| Crystal | System | Theory | Remark | Relaxation contribution to the Al 2p3/2 chemical shift with respect to the substrate peak [eV] |
|---|---|---|---|---|
| AlN(0001), with three F for every four top Al atoms | surface Al atom (bonded to 3 N, and to S of the adsorbate; 1.7 Å below the adsorbate-free surface's top heavy atom) beside intact adsorbed H2S, coverage 1.00 per nm² | r2SCAN ΔSCF on r2SCAN+rVV10 geometries | its lab check passed, but had no case like this; the slab has an unscreened polarization field; a bond of the surface opens | 0.06 |